Computed values

- gas-phase adduct of AlCl₂F with HCl preceding protonolysis to AlCl₃ and HF, singlet: PBE0-D3(BJ)//ωB97X-D3(BJ) (remark: not checked against measurements) enthalpy at 298 K relative to the separated reactants -42.2 kJ/mol
- Ta [#229], substitutional Mo (Ta site) at the mixed-character 1/2⟨111⟩ dislocation with 71° between line and Burgers vector, Burgers vector 1/2⟨111⟩, line along ⟨111⟩, glide plane (110), one defect per 8.5 Å of line: DFT-PBEsol distance from Mo to its nearest atom (in the bulk) 2.79 Å, Löwdin charge of Mo (in the bulk) 0.08 e
- InP(110) at zero adsorbate coverage, etch step CF4(g) → CF3 (on 1 P) + F (on 1 In) (CF4 breaking its C-F bond), 1.47 nm² cell: r2SCAN+rVV10 zero-point correction to the activation barrier (from the adsorbed state) -0.08 eV, zero-point correction to the transition-state energy (relative to the separated reactants) -0.06 eV, zero-point correction to the adsorption energy before reaction 0.01 eV, zero-point correction to the reaction energy (from the separated reactants to the product) -0.03 eV
- α-quartz GeO₂, vacancy–hydrogen complex (V_O–Hᵢ), charge +1, C1 symmetry: HSE06 at r2SCAN's lattice bond length H-O (at the defect) 0.990 Å, distance H···O (to the nearest acceptor that the defect's H faces) 1.886 Å
- HfO₄Si [#141], aluminum–vacancy complex (Al_Si–V_O), charge +1: DFT (r2SCAN) (remark: such values missed their lab check, which had only other elements; the frozen core may make Hf's shifts 10 to 20% too large) initial-state Hf 4f binding-energy shift from the perfect crystal (one atom 2.8 Å from the defect's centre) 0.34 eV, initial-state Hf 4f binding-energy shift from the perfect crystal (one atom 3.3 Å from the defect's centre) 0.07 eV, initial-state Hf 4f binding-energy shift from the perfect crystal (one atom 3.5 Å from the defect's centre) 0.59 eV
- Cu [#225], randomly distributed Br_Cu substitutional defects, 5.8 per 100 lattice sites: DFT-PBEsol root-mean-square displacement of the atoms from their lattice sites 0.18 Å, largest principal strain against the perfect crystal at equal volume (in any cell, uncertain by up to 2 points) 0.9 %
- an O vacancy with added F near the interface of SiO2 on Si(001) (model 3), 0.4 Å into the amorphous SiO2 from interface 1: hybrid DFT (HSE06) (remark: one site in one model; the passivant doesn't stay bonded at the defect; its rebonding leaves an atom further out short of a bond; its depth differs with its charge) net spin moment (charge state 0) 1 μB, length of the F atom's shortest bond, to Si (charge state 0) 1.574 Å, intrinsic atomic orbital (IAO) charge of the F atom (charge state 0) -0.54 e, largest Hirshfeld spin of one atom, on Si (charge state 0) 0.54 μB
- h-BN [#194], oxygen–silicon complex (O_N–Si_B), at the measured lattice, charge +1, spin 1/2, about Cs symmetry, nucleus: N with 2 B at 1.43 to 1.44 Å and 1 Si at 1.68 Å, 1.68 Å from the atom with the most spin, mean of 2 alike: hybrid DFT (HSE06) net p spin on the atom (in its PAW sphere) 0.044 electrons